Computed values

## monoclinic hafnium oxide (No. 14), La at the Hf position adjacent to Ta at the Hf position, spin-1/2 center with charge +1 and roughly C1 symmetry
r2SCAN on HSE06 geometries results
N↑ − N↓ summed over all Hf atoms: -0.03 electrons
N↑ − N↓ summed over all La atoms: 0.03 electrons
N↑ − N↓ summed over all O atoms: 1.00 electrons
N↑ − N↓ summed over all Ta atoms: 0.00 electrons